First-principles data

amorphous oxide of Ga and Zn in the atomic ratio 1:5, O atom (of those within 4 Å) whose 1s level changes most at an O vacancy holding one H (charge -1; with two electrons trapped on metals) | LAK on r²SCAN geometries (remark: such values missed their lab check; a learned potential made the glass; some sites may ionize in a larger cell; some sites aren't minima in HSE06; most sites are probably less stable than at charge +1) | size of the quadrupole coupling C_Q of ¹⁷O (mean over the 7 sites where it's bonded to 4 Zn) 1.91 MHz
non-crystalline In–Ga–Zn oxide with [In]:[Ga]:[Zn] = 2:1:1, O atom (of those within 4 Å) whose 1s level changes most at interstitial H (charge -1) | HSE06 on r²SCAN geometries (remark: such values missed their lab check; a learned potential made the glass; some sites aren't minima in HSE06; some sites include a lasting rearrangement of the glass; most sites probably have a lower form) | size of the quadrupole coupling C_Q of ¹⁷O (mean over 32 sites) 3.85 MHz | size of the quadrupole coupling C_Q of ¹⁷O (lowest of 32 sites) 1.39 MHz | size of the quadrupole coupling C_Q of ¹⁷O (highest of 32 sites) 5.76 MHz | scatter (1σ) of the size of the quadrupole coupling C_Q of ¹⁷O (over 32 sites) 1.27 MHz | size of the quadrupole coupling C_Q of ¹⁷O (mean over the 6 sites where it's bonded to 2 In and 1 Zn) 4.42 MHz
amorphous oxide of In and Zn in the atomic ratio 1:3, O atom (of those within 4 Å) whose 1s level changes most at an O vacancy (charge 0) | LAK on r²SCAN geometries (remark: such values missed their lab check; a learned potential made the glass; most sites may ionize in a larger cell; some sites aren't minima in HSE06; some sites include a lasting rearrangement of the glass) | size of the quadrupole coupling C_Q of ¹⁷O (mean over 27 sites) 2.44 MHz | size of the quadrupole coupling C_Q of ¹⁷O (lowest of 27 sites) 0.77 MHz | size of the quadrupole coupling C_Q of ¹⁷O (highest of 27 sites) 3.91 MHz | scatter (1σ) of the size of the quadrupole coupling C_Q of ¹⁷O (over 27 sites) 0.71 MHz | size of the quadrupole coupling C_Q of ¹⁷O (mean over the 3 sites where it's bonded to 2 In and 2 Zn) 3.08 MHz | size of the quadrupole coupling C_Q of ¹⁷O (mean over the 4 sites where it's bonded to 3 In and 1 Zn) 2.60 MHz
non-crystalline In–Ga–Zn oxide with [In]:[Ga]:[Zn] = 2:1:2, O atom (of those within 4 Å) whose 1s level changes most at an O vacancy (charge 0) | LAK on r²SCAN geometries (remark: such values missed their lab check; a learned potential made the glass; some sites may ionize in a larger cell; some sites include a lasting rearrangement of the glass) | size of the quadrupole coupling C_Q of ¹⁷O (mean over the 3 sites where it's bonded to 1 In and 2 Ga) 4.50 MHz
amorphous oxide of Ga and Zn in the atomic ratio 1:2, hydroxyl's O at interstitial H (charge +1) | HSE06 on r²SCAN geometries (remark: such values missed their lab check; a learned potential made the glass; most sites include a lasting rearrangement of the glass) | size of the quadrupole coupling C_Q of ¹⁷O (mean over the 3 sites where it's bonded to 2 Zn) 6.73 MHz | size of the quadrupole coupling C_Q of ¹⁷O (mean over the 9 sites where it's bonded to 3 Zn) 5.45 MHz
amorphous In-Ga-Zn oxide (In:Ga:Zn = 1:3:6), hydroxyl's O at interstitial H (charge -1; with two electrons trapped on metals) | LAK on r²SCAN geometries (remark: such values missed their lab check; a learned potential made the glass; some sites may ionize in a larger cell; some sites include a lasting rearrangement of the glass; most sites are probably less stable than at charge +1) | size of the quadrupole coupling C_Q of ¹⁷O (mean over 32 sites) 5.63 MHz | size of the quadrupole coupling C_Q of ¹⁷O (lowest of 32 sites) 3.84 MHz | size of the quadrupole coupling C_Q of ¹⁷O (highest of 32 sites) 7.21 MHz | scatter (1σ) of the size of the quadrupole coupling C_Q of ¹⁷O (over 32 sites) 0.91 MHz | size of the quadrupole coupling C_Q of ¹⁷O (mean over the 7 sites where it's bonded to 1 Ga and 1 Zn) 6.14 MHz | size of the quadrupole coupling C_Q of ¹⁷O (mean over the 9 sites where it's bonded to 1 Ga and 2 Zn) 5.30 MHz
amorphous In-Ga-Zn oxide (In:Ga:Zn = 2:2:1), hydroxyl's O at interstitial H (charge +1) | r2SCAN meta-GGA (remark: such values missed their lab check; a learned potential made the glass; some sites include a lasting rearrangement of the glass) | size of the quadrupole coupling C_Q of ¹⁷O (mean over the 4 sites where it's bonded to 3 In) 4.30 MHz
In2O3 in the amorphous state, O atom (of those within 4 Å) whose 1s level changes most at an O vacancy (charge +2) | HSE06 on r²SCAN geometries (remark: such values missed their lab check; a learned potential made the glass; some sites aren't minima in HSE06; some sites include a lasting rearrangement of the glass) | size of the quadrupole coupling C_Q of ¹⁷O (mean over 29 sites) 4.02 MHz | size of the quadrupole coupling C_Q of ¹⁷O (lowest of 29 sites) 0.81 MHz | size of the quadrupole coupling C_Q of ¹⁷O (highest of 29 sites) 6.81 MHz | scatter (1σ) of the size of the quadrupole coupling C_Q of ¹⁷O (over 29 sites) 1.71 MHz | size of the quadrupole coupling C_Q of ¹⁷O (mean over the 17 sites where it's bonded to 3 In) 5.09 MHz | size of the quadrupole coupling C_Q of ¹⁷O (mean over the 11 sites where it's bonded to 4 In) 2.53 MHz
non-crystalline In–Ga–Zn oxide with [In]:[Ga]:[Zn] = 3:1:1, O atom (of those within 4 Å) whose 1s level changes most at interstitial H (charge -1) | HSE06 on r²SCAN geometries (remark: such values missed their lab check; a learned potential made the glass; some sites aren't minima in HSE06; some sites include a lasting rearrangement of the glass; most sites probably have a lower form) | size of the quadrupole coupling C_Q of ¹⁷O (mean over 32 sites) 4.01 MHz | size of the quadrupole coupling C_Q of ¹⁷O (lowest of 32 sites) 1.97 MHz | size of the quadrupole coupling C_Q of ¹⁷O (highest of 32 sites) 5.54 MHz | scatter (1σ) of the size of the quadrupole coupling C_Q of ¹⁷O (over 32 sites) 1.13 MHz | size of the quadrupole coupling C_Q of ¹⁷O (mean over the 3 sites where it's bonded to 2 In and 1 Ga) 4.90 MHz | size of the quadrupole coupling C_Q of ¹⁷O (mean over the 4 sites where it's bonded to 2 In and 1 Zn) 4.64 MHz
non-crystalline In–Ga–Zn oxide with [In]:[Ga]:[Zn] = 2:1:3, hydroxyl's O at interstitial H (charge -1; with two electrons trapped on metals) | r2SCAN meta-GGA (remark: such values missed their lab check; a learned potential made the glass; most sites may ionize in a larger cell; some sites aren't minima in HSE06; most sites include a lasting rearrangement of the glass; most sites are probably less stable than at charge +1) | size of the quadrupole coupling C_Q of ¹⁷O (mean over the 4 sites where it's bonded to 3 Zn) 4.41 MHz
non-crystalline In–Ga–Zn oxide with [In]:[Ga]:[Zn] = 5:1:3, hydroxyl's O at an O vacancy holding two H (charge +2) | LAK on r²SCAN geometries (remark: such values missed their lab check; a learned potential made the glass; some sites include a lasting rearrangement of the glass) | size of the quadrupole coupling C_Q of ¹⁷O (mean over 6 sites) 4.99 MHz | size of the quadrupole coupling C_Q of ¹⁷O (lowest of 6 sites) 3.53 MHz | size of the quadrupole coupling C_Q of ¹⁷O (highest of 6 sites) 6.24 MHz | scatter (1σ) of the size of the quadrupole coupling C_Q of ¹⁷O (over 6 sites) 0.91 MHz | size of the quadrupole coupling C_Q of ¹⁷O (mean over the 3 sites where it's bonded to 3 In) 4.85 MHz | size of the quadrupole coupling C_Q of ¹⁷O (mean over the 3 sites where it's bonded to 1 In and 2 Zn) 5.13 MHz
amorphous oxide of In and Ga in the atomic ratio 2:1, O atom (of those within 4 Å) whose 1s level changes most at interstitial H (charge -1) | r2SCAN meta-GGA (remark: such values missed their lab check; a learned potential made the glass; some sites aren't minima in HSE06; some sites include a lasting rearrangement of the glass; most sites probably have a lower form) | size of the quadrupole coupling C_Q of ¹⁷O (mean over 32 sites) 3.93 MHz | size of the quadrupole coupling C_Q of ¹⁷O (lowest of 32 sites) 1.67 MHz | size of the quadrupole coupling C_Q of ¹⁷O (highest of 32 sites) 6.79 MHz | scatter (1σ) of the size of the quadrupole coupling C_Q of ¹⁷O (over 32 sites) 1.41 MHz | size of the quadrupole coupling C_Q of ¹⁷O (mean over the 10 sites where it's bonded to 2 In and 1 Ga) 4.69 MHz | size of the quadrupole coupling C_Q of ¹⁷O (mean over the 3 sites where it's bonded to 2 In and 2 Ga) 2.32 MHz